Calculated properties

Calculations on Bi3AsSe6 in R3m with HSE06+D3(BJ) yield a computed energy band gap of 0.56 eV.

Calculations on Cu3PS4 in Pmn21 (under biaxial strain of +1.6% in the (001) plane) with HSE06 yield a computed energy band gap of 2.24 eV.

Calculations on SrMn2NAs in Cmcm with SOGGA (remark: doubtful: the gap is so narrow that the bands may be crossed or inverted) yield a computed energy band gap of 0.07 eV.

Calculations on In4B2As3Sb3 in P3m1 with rev-vdW-DF2 yield a computed energy band gap of 0.00 eV.